crystal, space group, theory, ΔHf [eV per atom]
RbDyZnTe3, Cmcm, r2SCAN meta-GGA, -1.30
La2Cu2Sn, "Cmmm, orthorhombic", r2SCAN meta-GGA, -0.47
La2Au12Ga7, "P-3, trigonal", r2SCAN meta-GGA, -0.44
ZnMnFe4O8, "F-43m, cubic", HSE06 hybrid DFT, -1.78